First-principles data

A surface Hf atom (bonded to 6 O, and to N of the adsorbate; 1.5 Å below the adsorbate-free surface's top heavy atom) beside intact adsorbed ZrCp(NMe2)3 on surface-hydroxylated m-HfO2(-111) (2.3 OH_t and 2.3 OH_br per nm²) (θ = 0.76 nm⁻²) was studied in r2SCAN ΔSCF on r2SCAN+rVV10 geometries (remark: its lab check passed, but had no case like this; its calibration, in a metal, may not carry over; less sure for a transition metal in a compound), where its Hf 4f7/2 binding energy (referenced to the vacuum level of the adsorbate-free surface, calibrated to one measured line) equals 21.42 eV.